With DFT-HSE06, we obtain for interstitial H in amorphous InGaZnO4 of low density (5.24 g/cm³) (mean over 6 sites with 2 In + 1 Zn around the hydroxyl's O) (remark: a learned potential made the glass; not checked against measurements) a smallest single-jump barrier for the proton to move to another O, charge +1 of 0.82 eV.